At the PBEsol+DMFT level, V5MnB8 (C2) shows a calculated band gap of 0.00 eV.

According to SOGGA, La2YGa3N6 (C2) has a hole mass (harmonic mean over directions) of 1.542 m_e and an energy of mixing from LaGaN2 and YGaN2 in the P3121 structure of 2.560 meV/atom.

At the TASK level, RhAsP (P21) (remark: doubtful) shows a hole mass (harmonic mean over directions) of 0.449 m_e.

According to r2SCAN+rVV10, a (10-10) slab of Sn3CuAuCo (P-3m1) (slab thickness = 10.6 Å) has a work function of 4.48 eV.